Computed values

## ZrNbSb (space group I4/mmm, #139), face: (0 0 1)
DFT-PBEsol results
surface energy γ of the (001) face with its energetically favored termination: 1.11 J m-2

## Rh3TlPbS2 (space group R-3m, #166)
r2SCAN+rVV10 results
K_0: 106 GPa